Simulation summary

hydroxylated α-cristobalite SiO₂(101) (single silanols, 4.9 OH/nm²), reaction O-SnI3* + H2O → O-SnI2(OH)* + HI (co-reactant's ligand exchange; following O-H* + SnI4 → O-SnI3* + HI; the grafted Sn is bonded to one O of the surface), 1.63 nm² cell by HSE06-D3(BJ)//r2SCAN+rVV10 with a CCSD(T) cluster correction (remark: not checked against measurements) → adsorption energy before reaction (negative if bound) -0.70 eV, reaction energy (from the separated reactants to the separated products) 0.70 eV, reaction energy (from the separated reactants to the adsorbed products, before desorption) 0.28 eV, desorption energy of the gaseous product 0.42 eV
Si(100)-(2×1), with one H on each dimer atom, reaction Si-H* + Si3H8 → Si-SiH2(SiH3)* + SiH4 (ligand exchange on a hydrogen-ended surface), 1.18 nm² cell by HSE06-D3(BJ)//r2SCAN+rVV10 with a CCSD(T) cluster correction (remark: not checked against measurements) → adsorption energy before reaction (negative if bound) -0.61 eV, reaction energy (from the separated reactants to the separated products) -0.55 eV, reaction energy (from the separated reactants to the adsorbed products, before desorption) -0.76 eV, desorption energy of the gaseous product 0.21 eV
F-terminated Si₀.₅Ge₀.₅(100)-(2×1) with one F per dimer atom, etch step (*Ge)(*Si)(*SiF)GeF + HF(g) → (*Ge)(*Si)GeF2 + *SiHF (HF breaking the Ge-Si dimer bond), at the Ge that starts bonded to F at 1.75, Si at 2.40, Si at 2.47 and Ge at 2.44 Å, whose 2.47 Å bond breaks, 1.22 nm² cell by RPBE//r2SCAN+rVV10 (remark: not checked against measurements; one random arrangement of the alloy) → adsorption energy before reaction (negative if bound) -0.12 eV, reaction energy (from the separated reactants to the product) -0.22 eV
uncovered monoclinic WO₃ (001), etch step NF3(g) → F (on 1 W) + NF2 (on 1 O) (NF3 breaking its N-F bond), 1.08 nm² cell by ωB97M-V//r2SCAN+rVV10 (remark: not checked against measurements) → adsorption energy before reaction (negative if bound) -0.47 eV, reaction energy (from the separated reactants to the product) -0.55 eV
clean GaAs(110), reaction H2S(g) → SH* + H* (dissociative adsorption; SH goes to the Ga atom and H to the As atom) at two bonded surface atoms (bare Ga and bare As), 1.35 nm² cell by rev-vdW-DF2//r2SCAN+rVV10 (remark: not checked against measurements) → adsorption energy before reaction (negative if bound) -0.74 eV, reaction energy (from the separated reactants to the product) -0.77 eV
hydroxylated anatase TiO2(001), with 4.7 terminal OH per nm², reaction O-H* + Ta(NMe2)5 → O-Ta(NMe2)4* + HNMe2 (first ligand exchange), 1.28 nm² cell by rev-vdW-DF2//r2SCAN+rVV10 (remark: not checked against measurements; charge probably enters the slab's conduction band, so it's sensitive to the k-mesh and method) → adsorption energy before reaction (negative if bound) -0.70 eV
InN (0001̄) face covered with adsorbed hydrogen, reaction GaCl3(g) + H* → GaCl2* + HCl(g) (exchange with a surface group; the molecule's Cl atom bonds to the surface group's H atom, and the rest of the molecule stays on the surface) at a surface N atom, H on three top atoms in four, 1.30 nm² cell by HSE06-D3(BJ)//r2SCAN+rVV10 (remark: not checked against measurements) → adsorption energy before reaction (negative if bound) -3.79 eV, reaction energy (from the separated reactants to the separated products) -0.38 eV, reaction energy (from the separated reactants to the adsorbed products, before desorption) -0.81 eV, desorption energy of the gaseous product 0.44 eV
Ge(100)-(2×1), with one OH and one H on each dimer, and every OH on the same side of the row, etch step (*Ge)2(*GeH)Ge(OH) + HF(g) → (*Ge)2GeF(OH) + *GeH2 (HF breaking the Ge-Ge dimer bond), at the Ge that starts bonded to O at 1.80, Ge at 2.44, Ge at 2.45 and Ge at 2.51 Å, whose 2.51 Å bond breaks, 1.28 nm² cell by rev-vdW-DF2//r2SCAN+rVV10 (remark: not checked against measurements) → adsorption energy before reaction (negative if bound) -0.79 eV, reaction energy (from the separated reactants to the product) -0.46 eV